Simulation summary

compound & space group & functional & E$_{f}$ [eV/atom] \\
\hline
Ca3Mg4Ag2La3 & Imm2 & r²SCAN & -0.15 \\